Calculations on the reaction 1/2 [Cu(iPr-amd)]2(g) + 1/4 O2(g) → Cu(s) + CH3CH(CH3)NC(CH3)NC(CH3)CH3(g) + 1/2 H2O(g) (iPr-amd: N,N'-diisopropylacetamidinate) with rev-vdW-DF2 (remark: this method missed its lab check, putting depositions too far uphill) yield an electronic reaction energy of -0.70 eV, a reaction free energy with each gas at 1 bar (200 °C) of -1.52 eV, a reaction free energy with each gas at 1 bar (300 °C) of -1.67 eV and a reaction free energy with each gas at 1 bar (400 °C) of -1.83 eV. Calculations on an interstitial antimony atom in TiSi2 (#70) with PBEsol on r2SCAN geometries (remark: not checked against measurements; it pushes an atom of Si off its site) yield a solution energy (against bulk Sb) of 3.26 eV. With r2SCAN on r2SCAN+rVV10 geometries, we obtain for reacted Mo(NtBu)2(NMe2)2 (turned into C12H31MoN4 (with H from the slab, on O)) on Si(100)-2×1 surface saturated with H–Si–Si–OH dimers, all oriented the same way within a row (0.42 nm⁻² coverage) (remark: the surface is metastable, as it has a lower form; other products may be lower) a shift of the vacuum level by the adsorbate (relative to the adsorbate-free surface) of -0.44 eV. With ωB97M-V/SMD//B3LYP-D4, we obtain for the fifth intermediate in the aqueous cleavage of the Si-N bond of Si(OSiH3)2(NH2)-NHSiH3 (a cluster model of silicon oxynitride) by F⁻ with NH4⁺ (3 further explicit waters, etchant at 1 mol/L, its parts already together, associative path; at this point: adduct) a Si-N Wiberg bond order (bond to the leaving group) of 0.44, an intrinsic atomic orbital charge on the central Si of 1.81 e, an intrinsic atomic orbital charge on the leaving N of -0.93 e and a Si-F Wiberg bond order (new bond) of 0.47.